Simulation summary

Crystal & Case & Theory & Remark & Result \\
\hline
a-InGaZnO$_{4}$ model prepared by cooling at 270 K/ps & O atom (bonded to 2 Ga and 2 Zn; 3.77 Å from the defect) at an O vacancy holding one H (charge -1; as H on metal; the missing O was bonded to 2 In, 1 Ga and 1 Zn; nearest metals Zn at 1.8 Å, In at 1.8 Å, Ga at 1.9 Å, In at 2.7 Å and Ga at 3.3 Å) & r2SCAN meta-GGA & such values missed their lab check; a learned potential made the glass; it may ionize in a larger cell; metals trap two of the electrons, and in HSE06 such forms are almost never as stable as charge +1; includes a lasting rearrangement of the glass & nuclear quadrupole coupling constant C_Q of ¹⁷O -2.67 MHz; quadrupole asymmetry parameter η 0.61 \\
amorphous mixed oxide of indium, gallium and zinc in the atomic proportions 3:1:2 & O atom (bonded to 3 In at 2.02 to 2.23 Å), defect-free, quenched sample 6 & r2SCAN with semicore states & such values missed their lab check; a learned potential made the glass & nuclear quadrupole coupling constant C_Q of ¹⁷O 4.23 MHz \\
amorphous mixed oxide of indium, gallium and zinc in the atomic proportions 2:2:1 & O atom (of a hydroxyl; neighbours Ga at 1.93 Å (which has 5 O), In at 2.19 Å (6 O); H at 1.001 Å; 1.0 Å from the defect) at interstitial H (charge -1; as a hydroxyl; nearest metals Ga at 2.3 Å, In at 2.5 Å, In at 2.7 Å, In at 2.9 Å and Zn at 3.2 Å) & HSE06 on r2SCAN geometries & such values missed their lab check; a learned potential made the glass; metals trap two of the electrons, and in HSE06 such forms are almost never as stable as charge +1 & nuclear quadrupole coupling constant C_Q of ¹⁷O 5.33 MHz; quadrupole asymmetry parameter η 0.40 \\
amorphous In-Ga-Zn oxide (In:Ga:Zn = 4:2:3) & O atom (bonded to 1 In, 1 Ga and 1 Zn; 3.36 Å from the defect) at an O vacancy holding one H (charge +1; as H on metal; the missing O was bonded to 2 In and 2 Zn; nearest metals In at 2.0 Å, Zn at 2.2 Å, In at 2.3 Å, Zn at 2.6 Å and In at 3.4 Å) & HSE06 on r2SCAN geometries & such values missed their lab check; a learned potential made the glass & nuclear quadrupole coupling constant C_Q of ¹⁷O 4.37 MHz \\